transition-state theory on optB88-vdW//r²SCAN+rVV10 (no better than guessing on published processes) gives the initial uptake of tricarbonyl(trimethylenemethane)ruthenium after the inhibitor benzotriazole (100 Pa; a layer with a one-molecule gap in each cell wherever it stays) on bare Ru(0001) versus amorphous SiO2 with 4.1 OH per nm² (precursor at 10 Pa) (remark: r2SCAN+rVV10 missed its lab check on sticking probabilities; first steps on ideal surfaces, not a film's selectivity; one patch of a glass that a learned potential made; the reference surface relaxed to a lower form; the slab has a lower form; this approach missed its lab check on selectivity; uptake on Ru(0001) may be too high; uptake on SiO2 may be too low) a base-10 logarithm of the uptake rate on Ru(0001) relative to SiO$_2$ at 150 °C of 4.6 and a base-10 logarithm of the uptake rate on Ru(0001) relative to SiO$_2$ at 250 °C of 11.0.